Simulation summary

Calculations on a S monovacancy in BeS₂Zn [#33] with the study of a defect in DD-RSH-CAM (with r2SCAN's lattice and size correction) yield a donor ionization energy of the anion vacancy relative to the conduction band edge from DD-RSH-CAM of 3.09 eV, an EA − E_VBM of the defect (DD-RSH-CAM) of 4.29 eV and a deepest defect level from the nearest band edge (DD-RSH-CAM) of 2.20 eV.
Calculations on Lu₄Te₅ [#194] with r²SCAN yield a volumetric mass density of 7.92 g/cm^3, an energy above the convex hull of competing phases of 83 meV/atom, an atomisation energy per atom of 4.57 eV/atom and a N(EF) of 0.31 per eV per atom.
Calculations on Li₃Rb₃S₅TeZn₃ [#44] with r2SCAN+rVV10 yield a volumetric mass density of 3.75 g/cm^3, an energy above the convex hull of competing phases of 19 meV/atom and an atomisation energy per atom of 3.28 eV/atom.
With r²SCAN, we obtain for Ca2HfTiO6 [P21/c] a K0 of 180 GPa.
Calculations on Be₇Cu₁₆Ge₈PbTe₃₂ [#81] with GGA-PBEsol yield a volumetric mass density of 6.03 g/cm^3, an energy above the convex hull of competing phases of 42 meV/atom and a N(EF) of 0.14 per eV per atom.
With r²SCAN, we obtain for Al₂Mg₉P₈(010) [#9] an E_surf of 1.2 J m-2.
Calculations on the (110) surface of ZnRuP2O7 [P21/c] with RPBE yield a hydrogen adsorption energy calculated with the RPBE functional of -1.93 eV.
With r²SCAN, we obtain for Se₃SnSr₂(0001) [#164] (remark: may be polar) an E_surf of 1.4 J m-2.
With GGA-PBEsol, we obtain for MoV [#221] a net magnetization of 0.0 Bohr magnetons per atom.
Calculations on Al₃Ca₃Ge₂O₁₄Ta [#150] with HSE yield a calculated band gap Eg of 6.0 eV.
With r²SCAN, we obtain for Co₅Sb₅Ta₄ [#82] a volumetric mass density of 10.66 g/cm^3, an energy above the convex hull of competing phases of -132 meV/atom and an atomisation energy per atom of 5.18 eV/atom.
With HSE, we obtain for Ca3(BO3)P [P63/mmc] a calculated band gap Eg of 3.3 eV.
With r²SCAN, we obtain for Au₆Ni₁₅Si [#143] a mean atomic volume of 13 Å3/atom.
With r²SCAN, we obtain for Be₄Cu₆ThY(11-20) [#191] a workfunction of 3.9 eV.
With r2SCAN+rVV10, we obtain for CdMg₂Se₂Te [#36] a modulus of rigidity of 15 GPa and a Young's modulus of 41 GPa.
With r2SCAN+rVV10, we obtain for C₃Sc₃Y [#17] a net magnetization of 0.0 Bohr magnetons per atom.